{"compound": "Ba2SrBi2", "space_group": "P-3m1", "method": "PET-OMat-S+D3(BJ) (machine-learned potential)", "remark": "without LO-TO splitting", "highest optical phonon frequency at Γ [cm-1]": 101}